Simulation summary

DFT (PBE) predicts that LaRhGe3(100) [I4mm] (4.5 Å thick) has a work function of 4.2 eV.
DFT (PBEsol) gives a (001) surface slab of YbSi (thickness of about 8 Å, with substitution of the outermost Si by Sb) (remark: doubtful) a work function of 3.0 eV.
DFT-LDA predicts that SrPd2BiP(110) [I4mm] (8.9 Å thick) (remark: doubtful: the cells may differ in a second way, such as a distortion that only some of them made, so their differences needn't come from the stated change) has a work function of 3.9 eV.
PBE+D3(BJ) predicts that an ultrathin sheet of Hf2SSe2Te [Pm] (1-layer-thick film) (remark: doubtful) has a work function of 4.8 eV.
r2SCAN meta-GGA gives Ni2TlS2(101) [I4/mmm] (3.6 Å thick) a work function of 4.7 eV.
WC predicts that MoSi3C4(11-20) [P3m1] (4.7 Å thick) has a work function of 4.8 eV.
DFT (PBEsol) predicts that PdNiSi2(010) [Pmc21] (11.7 Å thick) has a work function of 4.4 eV.
DFT-LDA gives iron monoboride(001) [Pnma] (4.0 Å thick) a work function of 4.9 eV. Measurements on FeB (Pnma) find a work function of 3.6 eV.
PBE+D4 predicts that an ultrathin sheet of carbon has a work function of 4.3 eV.
DFT (PBE) predicts that the (101) surface of NbNiSi [P42/mmc] (6.6 Å film) has a work function of 3.5 eV.
r2SCAN meta-GGA gives FeB-type titanium monosilicide(100) (9.8 Å thick) a work function of 2.9 eV.
DFT (PBE) gives MgCu2SnSe4(100) [C2/m] (6.3 Å thick) a work function of 5.4 eV.
PBE+D3(BJ) gives an ultrathin sheet of LaCI [C2/m] (1-layer-thick film) a work function of 4.6 eV.
r2SCAN meta-GGA gives NbVCO(11-20) [R3m] (4.6 Å thick) a work function of 3.6 eV.
revPBE predicts that silver(111) [Fm-3m] (4.8 Å thick) has a work function of 4.4 eV. When it is measured, the work function is 4.5 eV (single crystal, (111) face, 298 K, UPS secondary electron cutoff).
DFT (PBE) gives RuNi(10-10) [R-3m] (6.1 Å thick) a work function of 4.8 eV.
DFT (PBEsol) predicts that the (110) surface of IrInBi [F-43m] (11.4 Å film) has a work function of 4.4 eV.
DFT (PBE) predicts that rock-salt scandium phosphide(001) [Fm-3m] (8.0 Å thick) (remark: doubtful) has a work function of 4.2 eV.
DFT (PBE) predicts that the (111) surface of Co [Fd-3m] (5.6 Å film) has a work function of 5.0 eV. In the lab, Co (hcp, P63/mmc) shows a work function of 5 eV.
DFT (PBE) predicts that a (001)-oriented surface of cuprostibite (dicopper antimonide) (12.3 Å thick) has a work function of 4.5 eV.
r2SCAN meta-GGA predicts that Th2CoN3(100) [Immm] (7.0 Å thick) (remark: doubtful) has a work function of 3.2 eV.
DFT-LDA gives a (10-10) film of ZrN (about 11 Å thick) a work function of 4.2 eV.
DFT (PBEsol) gives CoCu(11-20) [P-6m2] (8.6 Å thick) a work function of 4.6 eV.
r2SCAN meta-GGA predicts that the (110) surface of V2MnFe [P4/mmm] (4.0 Å film) (remark: doubtful) has a work function of 4.5 eV.